First-principles data

| crystal | symmetry | system | method | remark | electron effective mass [m₀] |
|---|---|---|---|---|---|
| GeSi7 | R3m | -1.5% biaxial strain in the (0001) plane | DFT (LDA) | doubtful: the gap is so narrow that the bands may be inverted | 0.27 |